Computed values

Compound	Space group	System	Theory	Remark	Result
TaMo2	Fmmm	(100) surface, 7.9 Å film	r²SCAN	-	mean NN distance 2.643 Å; distance between the top and bottom atomic planes of the slab 6.294 Å; shortest nearest-neighbor distance 2.555 Å
hcp Mn	P63/mmc	(0001) surface, 4.0 Å film	PBE	doubtful	mean NN distance 2.313 Å; distance between the top and bottom atomic planes of the slab 1.816 Å; shortest nearest-neighbor distance 2.313 Å
orthorhombic Mo2W (001) surface	Fmmm, no. 69	13.3 Å film	PBEsol	-	mean NN distance 2.664 Å; distance between the top and bottom atomic planes of the slab 10.91 Å; shortest nearest-neighbor distance 2.641 Å
rhombohedral NbSiC2 (11-20) surface	R3m, no. 160	9.6 Å film	PBEsol	-	mean NN distance 1.907 Å; distance between the top and bottom atomic planes of the slab 8.132 Å; shortest nearest-neighbor distance 1.810 Å
In3AlGaAs5	Cm	(010) surface, 8.4 Å film	PBEsol	-	mean NN distance 2.500 Å; distance between the top and bottom atomic planes of the slab 6.870 Å; shortest nearest-neighbor distance 2.428 Å
α-Fe (111) surface	-	4.8 Å film	PBEsol	doubtful	mean NN distance 2.357 Å; shortest nearest-neighbor distance 2.317 Å
hexagonal AgTi3S3 (0001) surface	P6_3/mmc, no. 194	6.7 Å film	LDA	-	mean NN distance 2.344 Å; distance between the top and bottom atomic planes of the slab 6.343 Å; shortest nearest-neighbor distance 2.236 Å
trigonal InAuTe2 (11-20) surface	P3m1, no. 156	6.8 Å film	PBEsol	-	mean NN distance 2.738 Å; distance between the top and bottom atomic planes of the slab 5.182 Å; shortest nearest-neighbor distance 2.660 Å
α-GaCuO2 (11-20) surface	-	8.9 Å film	r²SCAN	-	mean NN distance 1.863 Å; distance between the top and bottom atomic planes of the slab 7.486 Å; shortest nearest-neighbor distance 1.828 Å
tetragonal YScN2 (110) surface	P4/mmm, no. 123	14.1 Å film	PBEsol	-	mean NN distance 2.251 Å; distance between the top and bottom atomic planes of the slab 11.82 Å; shortest nearest-neighbor distance 2.121 Å
cubic NiSi2 (111) surface	Fm-3m, no. 225	15.6 Å film	PBEsol	-	mean NN distance 2.321 Å; distance between the top and bottom atomic planes of the slab 13.84 Å; shortest nearest-neighbor distance 2.299 Å
orthorhombic Nb2MgO5 (001) surface	Cmcm, no. 63	4.9 Å film	PBEsol	-	mean NN distance 1.882 Å; distance between the top and bottom atomic planes of the slab 3.583 Å; shortest nearest-neighbor distance 1.789 Å
FeB-type LaSi (010) surface	-	5.9 Å film	PBEsol	-	mean NN distance 2.753 Å; distance between the top and bottom atomic planes of the slab 4.059 Å; shortest nearest-neighbor distance 2.392 Å
rhombohedral ordered AlAs0.5Sb0.5 (11-20) surface	R3m, no. 160	8.4 Å film	PBEsol	-	mean NN distance 2.502 Å; distance between the top and bottom atomic planes of the slab 7.255 Å; shortest nearest-neighbor distance 2.440 Å
TiVCo2Si2	Pmn21	(100) surface, 7.2 Å film	PBE	-	mean NN distance 2.310 Å; distance between the top and bottom atomic planes of the slab 5.870 Å; shortest nearest-neighbor distance 2.244 Å
tetragonal NiCoSi4 (101) surface	P4/mmm, no. 123	9.2 Å film	PBEsol	-	mean NN distance 2.287 Å; distance between the top and bottom atomic planes of the slab 7.619 Å; shortest nearest-neighbor distance 2.260 Å
Pb3HgSeTe3	Amm2	(010) surface, 6.1 Å film	PBEsol	-	mean NN distance 2.816 Å; distance between the top and bottom atomic planes of the slab 5.370 Å; shortest nearest-neighbor distance 2.744 Å
Cd3Se2S	Cmc21	(010) surface, 11.0 Å film	r²SCAN	-	mean NN distance 2.548 Å; distance between the top and bottom atomic planes of the slab 9.180 Å; shortest nearest-neighbor distance 2.423 Å
tetragonal Ti2LaKO6 (100) surface	I-42m, no. 121	8.3 Å film	PBE	-	mean NN distance 2.015 Å; distance between the top and bottom atomic planes of the slab 7.611 Å; shortest nearest-neighbor distance 1.779 Å
orthorhombic ordered Hf0.2Ti0.8N (001) surface	Immm, no. 71	7.6 Å film	PBEsol	-	mean NN distance 2.016 Å; distance between the top and bottom atomic planes of the slab 6.007 Å; shortest nearest-neighbor distance 1.976 Å
anatase TiO2 (110) surface	I4_1/amd, no. 141	6.7 Å film	PBE	-	mean NN distance 1.858 Å; distance between the top and bottom atomic planes of the slab 5.631 Å; shortest nearest-neighbor distance 1.795 Å
zinc-blende FeN (110) surface	F-43m, no. 216	9.0 Å film	PBE	-	mean NN distance 1.796 Å; distance between the top and bottom atomic planes of the slab 7.601 Å; shortest nearest-neighbor distance 1.752 Å
monoclinic AlGa3P2As2 (010) surface	Cm, no. 8	9.8 Å film	PBEsol	-	mean NN distance 2.367 Å; distance between the top and bottom atomic planes of the slab 8.507 Å; shortest nearest-neighbor distance 2.320 Å
half-Heusler BiPtLu (110) surface	-	11.8 Å film	PBE	-	mean NN distance 2.825 Å; distance between the top and bottom atomic planes of the slab 9.925 Å; shortest nearest-neighbor distance 2.698 Å
monoclinic AlGaIn2P4 (010) surface	Cm, no. 8	4.0 Å film	r²SCAN	-	mean NN distance 2.344 Å; distance between the top and bottom atomic planes of the slab 2.669 Å; shortest nearest-neighbor distance 2.282 Å
monoclinic InGaO3	C2/m	(001) surface, 17.7 Å film	PBEsol	-	mean NN distance 1.897 Å; distance between the top and bottom atomic planes of the slab 16.69 Å; shortest nearest-neighbor distance 1.815 Å
MoSn2	P6222	(0001) surface, 9.9 Å film	PBEsol	-	mean NN distance 2.757 Å; distance between the top and bottom atomic planes of the slab 7.646 Å; shortest nearest-neighbor distance 2.673 Å
Ru	-	slab cut parallel to the (0001) plane, about 8 Å thick, with Co for the outermost Ru	PBEsol	-	mean NN distance 2.500 Å; distance between the outermost atomic planes 5.992 Å; separation between a replacement atom and the closest atom in the rest of the thin film 2.500 Å
tetragonal NiBaS2 (100) surface	P4/nmm, no. 129	6.6 Å film	PBE	-	mean NN distance 2.464 Å; distance between the top and bottom atomic planes of the slab 4.474 Å; shortest nearest-neighbor distance 2.210 Å
cubic PtSrSi (001) surface	P2_13, no. 198	6.5 Å film	PBE	-	mean NN distance 2.563 Å; distance between the top and bottom atomic planes of the slab 5.078 Å; shortest nearest-neighbor distance 2.293 Å
B2 CoHf (110) surface	-	6.7 Å film	PBE	-	mean NN distance 2.639 Å; distance between the top and bottom atomic planes of the slab 4.464 Å; shortest nearest-neighbor distance 2.544 Å
cubic MgO (110) surface	Fm-3m, no. 225	9.0 Å film	PBE	-	mean NN distance 2.046 Å; distance between the top and bottom atomic planes of the slab 7.421 Å; shortest nearest-neighbor distance 2.015 Å